AuAl [Cmcm] by rev-vdW-DF2 => density of states within about 0.4 eV of the Fermi level 0.257 states/eV per atom
Mn3Ir [Pm-3m], (111) surface, 8.2 Å film by HSE06 hybrid DFT (remark: doubtful: the run may have ended in a false, metastable or unconverged electronic or spin state) => density of states within about 0.2 eV of the Fermi level 0.409 states/eV per atom, spin polarisation near the Fermi level 23.30 %, largest spin moment on one atom 3.822 μB